Simulation summary

At the r²SCAN+rVV10 shifted to the HSE06 gap level, C10H11CrNO2 (space group P2_1/m) shows a n_b(589 nm) of 1.84, a refractive index at 589 nm in a direction 21° from the a axis of 1.86 and a RI at 589 nm (27° from the c axis) of 1.99.
At the r²SCAN+rVV10 shifted to the HSE06 gap level, Y7Cu3Te12 (space group P1) shows a principal refractive index at 589 nm (29° from b) of 3.96, a refractive index at 589 nm in a direction 60° from the a axis of 4.02 and a refractive index at 589 nm nearly normal to the ab plane of 4.37.